First-principles data

Crystal & Space group & System & Theory & Remark & Result & measured \\
\hline
Sr2ScTaO6 & R-3 & - & PBEsol & doubtful & harmonic mean of the directional hole effective masses 3.766 m_e & - \\
anatase (TiO2) & - & (110) in-plane biaxial strain of +1% & RPBE & - & calculated minimum direct energy gap 2.329 eV & unstrained TiO2 (anatase, I41/amd): smallest direct gap = 3.5 eV \\
Sr4Mn6SO16 & Fmm2 & - & r²SCAN & - & net spin moment 0.00 μB per atom & - \\
SrAl2Ge2 & P-3m1 & on the lattice of CaAl2Ge2 & PBEsol & - & electronic density of states near the Fermi level (within about 0.2 eV) 0.139 states/eV per atom; free-carrier plasma energy averaged over all directions 2.284 eV; Drude plasma frequency for light polarized in the basal plane 2.521 eV; ωp ∥ c 1.717 eV; mean ρ0 × λ over crystal directions 52.91 10⁻¹⁶ Ω m²; basal-plane ρλ 45.78 10⁻¹⁶ Ω m² & - \\